Crystal, Symmetry, Functional, Calculated least direct gap [eV]
CdTlF3, No. 221, HSE06, 5.52
LiP4, No. 12, r²SCAN, 0.96